Compound  Symmetry  System  Theory  Result
In6P5As  C222, no. 21  (001) biaxial strain, ε = -2.4%  PBE  strain energy per atom 8.384 meV atom⁻¹; mean in-plane normal stress in the tension-positive convention -2.124 GPa
Mg2CdZn3O6  Cm, no. 8  (001) biaxial strain, ε_∥ = +1%, ε_⊥ = 0  MACE-MPA-0 (machine-learned potential)  strain energy per atom 1.896 meV atom⁻¹; mean in-plane normal stress in the tension-positive convention 2.276 GPa
brookite titania  Pbca, no. 61  ε = +3% along [010], all other strain components zero  rigid-ion Morse (force field)  strain energy per atom 9.822 meV atom⁻¹; applied uniaxial stress (σ > 0 for tension) 9.521 GPa
WMoO6  P4mm  +2% biaxial strain in the (001) plane  PBE  strain energy per atom 13.72 meV atom⁻¹; mean in-plane normal stress in the tension-positive convention 7.819 GPa
ordered Ge0.5Si0.5O2  Cmmm, no. 65  (001) biaxial strain, ε = -1.5%  rigid-ion Morse (force field)  strain energy per atom 6.305 meV atom⁻¹; mean in-plane normal stress in the tension-positive convention -7.830 GPa
GaAlN2  P3m1  +2% biaxial strain in the (0001) plane  PET-MAD-S 1.6 (machine-learned potential)  strain energy per atom 11.47 meV atom⁻¹; mean in-plane normal stress in the tension-positive convention 8.173 GPa
In4GaAlN6  Cm, no. 8  +2% strain applied along the [001] axis  revPBE  strain energy per atom 2.952 meV atom⁻¹; applied uniaxial stress (σ > 0 for tension) 3.246 GPa
ordered Sn0.0625Si0.4375Ge0.5  Pm, no. 6  (100) biaxial strain, ε = +2%  PBEsol  strain energy per atom 8.084 meV atom⁻¹; mean in-plane normal stress in the tension-positive convention 2.943 GPa